First-principles data

1. trigonal BeMgTe4Zn2 [P3m1, No. 156]: HISS+SOC calculated lowest direct band-gap energy E_dir 2.656 eV
2. cubic Hf3Sn [Pm-3n, No. 223]: GGA-PBEsol density of states within about 0.4 eV of the Fermi energy 1.101 states/eV per atom